Computed values

Compound, Space group, Functional, Enthalpy of formation [eV/atom]
Pr3AsO6, No. 36, r2SCAN, -3.0